{"compound": "Cd6Se3TeS2", "space_group": "P31m, #157", "method": "GGA-PBEsol", "remark": "doubtful", "εs": 10.8}
{"compound": "MgCdZnMoO6", "space_group": "R3, #146", "method": "r²SCAN", "εs": 24.2}
{"compound": "ScHOSe", "space_group": "P21/m, #11", "method": "r²SCAN", "εs": 16.3}
{"compound": "ordered Mg0.5Cd0.5S", "space_group": "I-42d, #122", "method": "GGA-PBEsol", "εs": 7.9}
{"compound": "Bi5SbWO12", "space_group": "P1, #1", "method": "r²SCAN", "εs": 40.7}
{"compound": "B1 baria", "method": "GGA-PBEsol", "εs": 108.4, "experiment": "static permittivity = 34 (rocksalt)"}
{"compound": "Ba3Cd3SbAs2H3", "space_group": "R3, #146", "system": "fixed Ba3Mg3SbAs2H3 cell", "method": "r²SCAN", "εs": 17.0}
{"compound": "AgAlGeSe4", "space_group": "I-4, #82", "method": "GGA-PBEsol", "εs": 11.3}
{"compound": "GaPOSe2S", "space_group": "P1", "method": "r²SCAN", "εs": 7.8}
{"compound": "Ti2SiGeO8", "space_group": "I-4m2, #119", "method": "r²SCAN", "εs": 32.5}
{"compound": "barium dioxide", "space_group": "Immm, #71", "method": "DFT-LDA", "εs": 11.7, "experiment": "BaO2 (I4/mmm): static permittivity = 10.7 (298 K, at 2 MHz)"}
{"compound": "AlPS2Se2", "space_group": "P1, #1", "method": "r²SCAN", "εs": 7.5}
{"compound": "KLiGa2S4", "space_group": "I-4, #82", "method": "r²SCAN", "εs": 9.5}
{"compound": "GaPbIO6", "space_group": "P312, #149", "method": "BLYP", "εs": 18.9}
{"compound": "NbRhPb", "space_group": "F-43m, #216", "method": "GGA-PBEsol", "remark": "doubtful", "εs": 35.4}
{"compound": "YBiOS2", "space_group": "Ima2, #46", "method": "GGA-PBEsol", "εs": 59.2}